Relaxed structures from a DFT study of the reaction Cu* + TiF4(g) → [1 Ti in Cu's place, with 2 F adsorbed]* + CuF2(g) at a top Cu atom (originally bonded to 3 O) on bare CuO(111)

They can include metastable forms and reference structures, such as a clean host or a free molecule. Learned potentials proposed many of the starting structures, and made any amorphous part.

A slab (Cu63F2O64Ti, net moment 1 μB), relaxed in r2SCAN+rVV10 with the first 32 atoms held:
130
Lattice="11.4928 0 0 -4.6043 12.0532 0 0 0 27.5" pbc="T T F"
O -0.957 4.084 6
O 1.908 4.104 6.036
O 4.789 4.084 6
O 7.654 4.104 6.036
O -3.258 10.11 6.002
O -0.391 10.13 6.024
O 2.489 10.11 6.002
O 5.355 10.13 6.024
Cu 0.477 5.282 6.406
Cu 3.379 5.284 6.414
Cu 6.224 5.282 6.406
Cu 9.125 5.284 6.414
Cu -1.823 11.306 6.404
Cu 1.077 11.31 6.412
Cu 3.924 11.306 6.404
Cu 6.823 11.31 6.412
Cu 1.653 2.388 6.542
Cu 4.533 2.367 6.522
Cu 7.399 2.388 6.542
Cu 10.28 2.367 6.522
Cu -0.644 8.418 6.542
Cu 2.236 8.392 6.523
Cu 5.103 8.418 6.542
Cu 7.982 8.392 6.523
O 1.373 0.529 6.86
O 4.236 0.52 6.859
O 7.12 0.529 6.86
O 9.982 0.52 6.859
O 1.934 6.548 6.859
O 7.68 6.548 6.859
O -0.93 6.558 6.861
O 4.816 6.558 6.861
O 4.585 2.558 8.449
O 10.326 2.592 8.441
O 2.285 8.612 8.438
O 8.033 8.609 8.436
O 1.682 2.563 8.462
O 7.441 2.562 8.466
O -0.613 8.582 8.472
O 5.131 8.584 8.465
Cu 1.391 0.716 8.813
Cu 4.261 0.716 8.833
Cu 7.137 0.716 8.823
Cu 10.006 0.754 8.811
Cu 4.866 6.734 8.824
Cu -0.884 6.75 8.847
Cu 1.984 6.778 8.812
Cu 7.746 6.777 8.818
Cu 0.273 3.795 8.89
Cu 3.126 3.757 8.865
Cu 6.022 3.777 8.892
Cu 8.871 3.779 8.874
Cu -2.028 9.798 8.911
Cu 0.822 9.779 8.899
Cu 3.719 9.814 8.891
Cu 6.565 9.789 8.865
O 1.715 4.97 9.342
O -3.488 10.965 9.347
O 5.153 10.997 9.349
O 4.564 4.933 9.355
O -1.18 4.959 9.379
O 7.452 4.974 9.357
O -0.597 10.954 9.432
O 2.257 10.968 9.365
O 1.402 1.04 10.723
O 7.154 1.036 10.742
O 2.041 7.031 10.749
O 4.957 7.034 10.744
O 4.261 0.979 10.772
O 10.003 1.012 10.751
O 7.831 7.034 10.759
O -0.794 7.079 10.79
Cu -0.055 2.195 11.203
Cu 2.849 2.197 11.232
Cu 5.691 2.18 11.22
Cu 8.591 2.215 11.233
Cu 3.494 8.198 11.207
Cu 6.398 8.223 11.237
Cu 1.753 5.215 11.276
Cu 4.627 5.24 11.278
Cu 7.495 5.227 11.292
Cu -1.125 5.266 11.302
Cu -2.243 8.224 11.314
Cu 0.645 8.231 11.328
Cu -3.477 11.296 11.255
Cu 2.299 11.288 11.283
Cu 5.167 11.25 11.289
Cu -0.591 11.224 11.368
O 4.281 3.403 11.65
O 10.028 3.421 11.646
O 4.929 9.403 11.65
O 1.389 3.388 11.652
O 7.129 3.397 11.664
O 2.105 9.435 11.668
O 7.812 9.447 11.665
O -0.799 9.408 12.01
O 1.818 5.409 13.231
O 4.674 5.427 13.243
O 7.533 5.44 13.246
O -3.505 11.544 13.175
O 2.278 11.504 13.231
O 5.151 11.481 13.245
O -1.093 5.417 13.275
O -0.617 11.542 13.273
Cu 1.447 3.596 13.576
Cu 4.332 3.591 13.577
Cu 7.193 3.61 13.584
Cu 10.072 3.57 13.576
Cu 2.093 9.629 13.592
Cu 4.91 9.63 13.569
Cu 7.773 9.67 13.584
Cu 2.544 0.749 13.702
Cu 5.462 0.728 13.732
Cu 8.306 0.7 13.687
Cu 11.196 0.716 13.688
Cu 0.381 6.641 13.677
Cu -2.51 6.686 13.706
Cu 3.273 6.691 13.654
Cu 6.099 6.709 13.667
O 1.835 7.836 13.952
O 7.551 7.888 13.996
Ti -0.797 9.664 13.995
O 1.122 1.913 14.138
O 4.025 1.907 14.129
O 6.904 1.909 14.117
O 9.766 1.871 14.087
O -1.026 7.877 14.129
O 4.687 7.903 14.077
F -2.246 10.09 15.041
F 0.643 9.993 15.085

A slab (Cu63F2O64Ti, net moment 1 μB), relaxed in r2SCAN+rVV10 with the first 32 atoms held:
130
Lattice="11.4928 0 0 -4.6043 12.0532 0 0 0 27.5" pbc="T T F"
O -0.957 4.084 6
O 1.908 4.104 6.036
O 4.789 4.084 6
O 7.654 4.104 6.036
O -3.258 10.11 6.002
O -0.391 10.13 6.024
O 2.489 10.11 6.002
O 5.355 10.13 6.024
Cu 0.477 5.282 6.406
Cu 3.379 5.284 6.414
Cu 6.224 5.282 6.406
Cu 9.125 5.284 6.414
Cu -1.823 11.306 6.404
Cu 1.077 11.31 6.412
Cu 3.924 11.306 6.404
Cu 6.823 11.31 6.412
Cu 1.653 2.388 6.542
Cu 4.533 2.367 6.522
Cu 7.399 2.388 6.542
Cu 10.28 2.367 6.522
Cu -0.644 8.418 6.542
Cu 2.236 8.392 6.523
Cu 5.103 8.418 6.542
Cu 7.982 8.392 6.523
O 1.373 0.529 6.86
O 4.236 0.52 6.859
O 7.12 0.529 6.86
O 9.982 0.52 6.859
O 1.934 6.548 6.859
O 7.68 6.548 6.859
O -0.93 6.558 6.861
O 4.816 6.558 6.861
O 4.564 2.569 8.449
O 10.303 2.599 8.44
O 2.31 8.618 8.431
O 8.063 8.618 8.437
O 1.667 2.571 8.468
O 7.424 2.573 8.472
O -0.584 8.594 8.477
O 5.167 8.586 8.471
Cu 1.383 0.733 8.825
Cu 4.228 0.734 8.837
Cu 7.12 0.725 8.816
Cu 9.987 0.762 8.81
Cu 4.903 6.737 8.824
Cu -0.858 6.762 8.841
Cu 2.001 6.782 8.795
Cu 7.765 6.79 8.823
Cu 0.256 3.795 8.892
Cu 3.11 3.764 8.876
Cu 6.006 3.784 8.897
Cu 8.853 3.793 8.87
Cu -2.001 9.807 8.925
Cu 0.848 9.788 8.897
Cu 3.75 9.812 8.887
Cu 6.598 9.794 8.876
O 1.694 4.975 9.337
O 5.18 10.998 9.347
O 4.552 4.939 9.357
O -1.192 4.972 9.361
O 7.436 4.992 9.356
O -3.459 10.976 9.368
O -0.568 10.966 9.434
O 2.288 10.965 9.357
O 7.059 1.042 10.731
O 9.936 1.022 10.748
O 1.332 1.079 10.741
O 2.092 7.046 10.714
O 5.031 7.022 10.746
O 4.153 1.011 10.775
O 7.888 7.043 10.77
O -0.754 7.07 10.79
Cu -0.129 2.225 11.23
Cu 5.595 2.192 11.217
Cu 8.498 2.215 11.202
Cu 3.576 8.183 11.185
Cu 2.755 2.259 11.271
Cu 4.584 5.24 11.278
Cu -1.216 5.267 11.276
Cu 1.67 5.268 11.257
Cu 7.419 5.25 11.289
Cu -2.182 8.245 11.325
Cu 0.7 8.238 11.303
Cu 6.469 8.231 11.262
Cu -3.479 11.319 11.276
Cu 2.294 11.278 11.275
Cu 5.164 11.254 11.281
Cu -0.6 11.242 11.371
O 7.037 3.411 11.636
O 9.916 3.421 11.623
O 4.226 3.421 11.716
O 1.273 3.467 11.721
O 2.212 9.407 11.671
O 4.998 9.402 11.662
O -3.616 9.467 11.712
O -0.714 9.41 11.968
O -1.352 5.392 13.229
O 4.471 5.503 13.195
O 7.297 5.468 13.248
O 1.604 5.662 13.168
O 5.072 11.511 13.24
O -3.558 11.571 13.212
O 2.226 11.563 13.2
O -0.68 11.56 13.288
Cu 9.898 3.561 13.546
Cu 1.934 9.562 13.512
Cu 7.01 3.62 13.551
Cu 1.484 3.72 13.641
Cu 0.136 6.669 13.604
Cu 3.015 6.807 13.62
Cu 4.764 9.66 13.557
Cu 7.735 9.687 13.636
Cu 2.496 0.726 13.679
Cu 5.398 0.718 13.671
Cu 8.255 0.719 13.683
Cu 11.132 0.731 13.675
Cu 4.062 3.675 13.664
Cu 8.75 6.689 13.691
Cu 5.855 6.762 13.679
O 1.097 1.913 13.99
O 3.963 1.854 14.011
O 7.333 7.921 13.99
Ti -0.776 9.619 14.027
O 6.824 1.892 14.091
O 9.701 1.865 14.121
O -1.239 7.812 14.071
O 4.388 7.969 14.111
O 0.726 9.635 14.884
F 2.751 4.091 15.053
F -2.258 10.099 15.068

A slab (Cu63F2O64Ti, net moment 1 μB), relaxed in r2SCAN+rVV10 with the first 32 atoms held:
130
Lattice="11.4928 0 0 -4.6043 12.0532 0 0 0 27.5" pbc="T T F"
O -0.957 4.084 6
O 1.908 4.104 6.036
O 4.789 4.084 6
O 7.654 4.104 6.036
O -3.258 10.11 6.002
O -0.391 10.13 6.024
O 2.489 10.11 6.002
O 5.355 10.13 6.024
Cu 0.477 5.282 6.406
Cu 3.379 5.284 6.414
Cu 6.224 5.282 6.406
Cu 9.125 5.284 6.414
Cu -1.823 11.306 6.404
Cu 1.077 11.31 6.412
Cu 3.924 11.306 6.404
Cu 6.823 11.31 6.412
Cu 1.653 2.388 6.542
Cu 4.533 2.367 6.522
Cu 7.399 2.388 6.542
Cu 10.28 2.367 6.522
Cu -0.644 8.418 6.542
Cu 2.236 8.392 6.523
Cu 5.103 8.418 6.542
Cu 7.982 8.392 6.523
O 1.373 0.529 6.86
O 4.236 0.52 6.859
O 7.12 0.529 6.86
O 9.982 0.52 6.859
O 1.934 6.548 6.859
O 7.68 6.548 6.859
O -0.93 6.558 6.861
O 4.816 6.558 6.861
O 4.598 2.552 8.45
O 10.34 2.592 8.44
O 2.262 8.618 8.438
O 8.008 8.611 8.435
O 1.691 2.565 8.46
O 7.453 2.557 8.467
O -0.634 8.583 8.472
O 5.106 8.589 8.465
Cu 1.407 0.716 8.808
Cu 4.278 0.708 8.836
Cu 7.153 0.71 8.828
Cu 10.023 0.754 8.811
Cu 4.845 6.738 8.822
Cu 1.962 6.785 8.812
Cu 7.724 6.781 8.816
Cu 0.284 3.797 8.89
Cu 3.138 3.755 8.861
Cu 6.033 3.772 8.888
Cu 8.884 3.776 8.873
Cu -0.904 6.755 8.852
Cu -2.051 9.796 8.914
Cu 0.801 9.779 8.906
Cu 3.697 9.817 8.897
Cu 6.543 9.794 8.864
O 1.727 4.972 9.332
O 7.461 4.97 9.347
O -3.508 10.969 9.339
O 5.132 11.002 9.349
O 4.576 4.931 9.351
O -1.173 4.96 9.385
O -0.62 10.947 9.44
O 2.236 10.969 9.38
O 1.47 1.037 10.71
O 7.226 1.024 10.748
O 10.074 1.01 10.748
O 4.904 7.047 10.738
O 4.33 0.962 10.773
O 1.982 7.044 10.751
O 7.777 7.045 10.754
O -0.851 7.096 10.801
Cu 0.017 2.196 11.196
Cu 2.921 2.188 11.228
Cu 5.762 2.166 11.22
Cu 8.664 2.21 11.237
Cu 3.437 8.205 11.217
Cu 6.339 8.235 11.236
Cu -3.473 11.3 11.245
Cu 1.795 5.212 11.259
Cu 4.659 5.24 11.273
Cu 7.518 5.22 11.275
Cu -1.093 5.271 11.306
Cu -2.315 8.239 11.333
Cu 2.316 11.284 11.301
Cu 5.182 11.254 11.289
Cu 0.586 8.24 11.354
Cu -0.579 11.204 11.371
O 1.463 3.381 11.649
O 4.357 3.393 11.652
O 7.197 3.382 11.667
O 10.102 3.422 11.659
O 2.049 9.439 11.701
O 4.869 9.417 11.657
O 7.73 9.464 11.683
O -0.867 9.386 12.069
O -3.431 11.585 13.144
O 1.954 5.385 13.209
O 4.765 5.434 13.233
O 7.601 5.415 13.223
O 2.338 11.503 13.249
O 5.219 11.485 13.242
O -0.997 5.436 13.289
O -0.53 11.612 13.261
Cu -1.332 3.574 13.588
Cu 1.542 3.587 13.574
Cu 4.408 3.603 13.579
Cu 7.265 3.594 13.583
Cu 2.125 9.625 13.626
Cu 4.981 9.636 13.572
Cu -3.53 9.684 13.609
Cu -0.23 0.722 13.686
Cu 8.377 0.695 13.701
Cu 2.605 0.784 13.711
Cu -2.45 6.635 13.697
Cu 0.533 6.583 13.677
Cu 3.38 6.699 13.663
Cu 6.197 6.709 13.658
Cu 5.544 0.762 13.755
O 1.924 7.817 13.99
O 7.671 7.859 13.973
Ti -0.765 9.86 14.048
O 9.834 1.878 14.086
O 4.797 7.908 14.085
O 1.177 1.927 14.161
O 4.094 1.935 14.164
O 6.991 1.91 14.157
F -0.868 7.84 14.261
O -2.188 10.047 14.933
F 0.729 10.035 15.143
